DFT results

According to optB88-vdW//r²SCAN+rVV10, MoCl5 adsorbed on a full inhibitor layer of 1,3-dimethylimidazol-2-ylidene (bound by IMe + H* → C5H9N2*; 0.7 per nm²) on a-SiO2 slab with 4.1 surface OH per nm² (1.45 nm² supercell) (remark: not checked against measurements; includes a rearrangement of the surface; one patch of a glass that a learned potential made; the slab has a lower form) has a molecular adsorption energy (negative if bound) of -2.14 eV.